Calculated properties

compound, system, functional, remark, "C 1s binding energy (referenced to the vacuum level of the adsorbate-free surface, calibrated to one measured line) [eV]"
(0001)-oriented α-Al₂O₃ with its surface hydroxylated to 15.3 bridging OH per nm², "C atom (in a molecule with no bond to the surface; bonded to 2 H and 2 C; one of 2 alike) of intact adsorbed (benzene)(1,3-cyclohexadiene)ruthenium, coverage = 0.73/nm2", HSE06 ΔSCF on r2SCAN+rVV10 geometries, "its lab check passed, but had no case like this", 289.00
hydroxylated monoclinic HfO₂ (1̄11) facet with 2.3 terminal OH and 2.3 μ-OH groups per nm², "C atom (bonded to N and 3 C; one of 2 alike) of intact adsorbed W(NtBu)2(NMe2)2, coverage = 0.57/nm2", r2SCAN ΔSCF on r2SCAN+rVV10 geometries, "its lab check passed, but had no case like this; at best metastable, as a reacted form is lower", 291.09
α-cristobalite SiO₂(101) surface with 4.9 single silanol groups per nm², "C atom (in C8H17FeN2; bonded to 2 N and C) of the adsorbed product of the step O-H* + Fe(iPr-amd)2 → O-Fe(iPr-amd)* + HiPr-amd (iPr-amd = N,N'-diisopropylacetamidinato), coverage = 0.61/nm2", PBEsol ΔSCF on r2SCAN+rVV10 geometries, "its lab check passed, but had no case like this; the product may have lower forms; less sure, as electrons probably drifted into a level that the hole pulls down", 291.86
bare Si(100) p(2×2) surface with tilted dimers, "C atom (bonded to 2 H, N and C; one of 4 alike) of intact adsorbed SiH2(NEt2)2, coverage = 0.42/nm2", r2SCAN ΔSCF on r2SCAN+rVV10 geometries, "its lab check passed, but had no case like this; partly dissociated, with a bond stretched by over 18%; at best metastable, as a reacted form is lower", 290.59